We ran LDA on a neutral Zn-on-In antisite in InGaZnO4 in R3m (28-atom cell, from the pure elements) (remark: doubtful: it includes the strain energy of another functional's geometry) and found that its E_form is 2.71 eV. When a Ge_{Si}⁰ center in Ge2N4Si in Cc (28 atoms per supercell, pure elements as reference) is calculated with RPBE (remark: doubtful: it includes the strain energy of another functional's geometry), the E_form is 2.31 eV. When a V_{Sn}⁰ center (site 2 of 4) in Ge7SiSn4 in P3m1 (36 atoms per supercell, pure elements as reference) is calculated with r²SCAN, the E_form is 2.35 eV. We ran LDA on a N_{i}⁰ center in Ag in Fm-3m (27 atoms per supercell, pure elements as reference) (remark: doubtful: it includes the strain energy of another functional's geometry) and found that its E_form is 2.69 eV. We ran r²SCAN on a V_{Ta}⁰ center (6-fold site) in Al2C4Ta3Zr3 in P-3m1 (36 atoms per supercell, pure elements as reference) and found that its E_form is 7.10 eV. When a neutral H interstitial in Al2O3 in R-3 (40-atom cell, O-rich) is calculated with GGA-PBE (remark: doubtful: it includes the strain energy of another functional's geometry), the E_form is 4.72 eV. We ran MACE-MPA-0 (machine-learned potential) on a Nb_{Mo}⁰ center in MoNb in Cmmm (in the molybdenum-rich limit, using a cell of 32 atoms) and found that its E_form is 0.22 eV. We ran LDA on a neutral Te-on-Se antisite in HgCdSeTe in R3m (28-atom cell, from the pure elements) (remark: doubtful: it includes the strain energy of another functional's geometry) and found that its E_form is -0.10 eV. We ran GGA-PBE on a neutral Sn vacancy in Heusler LiAg2Sn in Fm-3m (32-atom cell, from the pure elements) (remark: doubtful: it includes the strain energy of another functional's geometry) and found that its E_form is 1.04 eV. We ran GGA-PBE on a N_{i}⁰ center in C4HfTa3 in R-3m (+3% biaxial (111) strain, 32-atom supercell, elemental reference states) (remark: doubtful) and found that its E_form is 2.57 eV. We ran GGA-PBE on a Zn_{Cu}⁰ center (site 2 of 2) in Cu2Se4SiZn in I-4 (32 atoms per supercell, pure elements as reference) (remark: doubtful: it includes the strain energy of another functional's geometry) and found that its E_form is 0.77 eV. When a Li_{Nb}⁰ center in Li2NbO6Ta in R3 (40 atoms per supercell, pure elements as reference) is calculated with PET-OMat-S (machine-learned potential), the E_form is 11.21 eV. When a Se_{Sn}⁰ center (site 4 of 4) in GeSeSn4Te4 in Cm (30 atoms per supercell, pure elements as reference) is calculated with GGA-PBEsol, the E_form is 1.34 eV. When a V_{N}⁰ center in a sheet of ClNZr (24 atoms per supercell, pure elements as reference) is calculated with GGA-PBEsol, the E_form is 3.31 eV. When a V_{Ge}⁰ center in GeSiW in Cmmm (36 atoms per supercell, pure elements as reference) is calculated with GGA-PBEsol, the E_form is 1.48 eV. When a neutral Ga-on-In antisite (site 1 of 4) in In4YGaAl6N12 in P1 (24-atom cell, from the pure elements) is calculated with GGA-PBE (remark: doubtful: it includes the strain energy of another functional's geometry), the E_form is -1.15 eV. We ran GGA-PBE on a H_{i}⁰ center in C16 NiZr2 (in the nickel-rich limit, using a cell of 24 atoms) and found that its E_form is -0.65 eV. When a V_{O}⁰ center (site 4 of 4) in Ge3O8Si in C2 (24 atoms per supercell, pure elements as reference) is calculated with SevenNet-l3i5 (machine-learned potential), the E_form is 3.99 eV. When a V_{Si}⁰ center (next to 1 Si and 3 Sn) in Ge3Si4Sn in P3m1 (32 atoms per supercell, pure elements as reference) is calculated with optB86b-vdW (remark: doubtful: it includes the strain energy of another functional's geometry), the E_form is 0.66 eV. When a H_{i}⁰ center in tetragonal ClOY (24 atoms per supercell, pure elements as reference) is calculated with GGA-PBEsol (remark: doubtful: it includes the strain energy of another functional's geometry), the E_form is 3.48 eV. We ran GGA-PBE on a Se_{S}⁰ center in MoS2Se2W in P-6m2 (24 atoms per supercell, pure elements as reference) (remark: doubtful: it includes the strain energy of another functional's geometry) and found that its E_form is 0.41 eV. We ran GGA-PBE on a neutral Ge vacancy (next to 2 Cr, 5 Ge and 3 Mo) in MoCr2Ge6 in C222 (36-atom cell, from the pure elements) and found that its E_form is -0.03 eV. When a V_{Si}⁰ center (site 1 of 2) in O8Si2TaY in I-4m2 (36 atoms per supercell, pure elements as reference) is calculated with MACE-MPA-0 (machine-learned potential), the E_form is 11.31 eV. When a V_{O}⁰ center (site 1 of 4) in CO8Si3 in C2 (24 atoms per supercell, pure elements as reference) is calculated with PBE+D3(BJ) (remark: doubtful: it includes the strain energy of another functional's geometry), the E_form is 5.01 eV.